Formula	System	Theory	Remark	Result
free-standing (111) slab of monoclinic (P21/c) HfO2 with 4 cation layers	clean surface	r2SCAN+rVV10	not checked against measurements	CN_eff (cation layer 1 from the surface, two-face average) 5.6; CN_eff (cation layer 2 from the surface, two-face average) 6.7
unsupported 8-cation-layer (011) slab cleaved from ferroelectric o-ZrO2 (Pca21)	P ∥ c, 1 H2O(ads) per face and 1 H⁺ transferred (+ face → − face) per 38 Å² cell	r2SCAN+rVV10	not checked against measurements	effective coordination number in cation layer 1, counted from the positively polarized surface 5.6; effective coordination number in cation layer 2, counted from the positively polarized surface 6.5; effective coordination number in cation layer 3, counted from the positively polarized surface 6.8; effective coordination number in cation layer 4, counted from the positively polarized surface 6.7; effective coordination number in cation layer 5, counted from the positively polarized surface 6.7; effective coordination number in cation layer 6, counted from the positively polarized surface 6.7
free-standing (110) slab of tetragonal (P42/nmc) Hf0.5Zr0.5O2 with 2 cation layers	indices w.r.t. 3.6×3.6×5.2 Å cell, alt. Hf/Zr planes, clean, symmetry locked	r2SCAN+rVV10	not checked against measurements; keeps its phase only while its symmetry is held	CN_eff (cation layer 1 from the surface, two-face average) 4.8